DFT results

crystal	symmetry	case	theory	E_vac − EF [eV]
Ti3Zn2O	P4132	(211) surface	DFT (r2SCAN)	3.7
orthorhombic Sc6Ni5Ru intermetallic	Cmmm	(010) facet, ISPIN = 1	DFT (r2SCAN)	3.7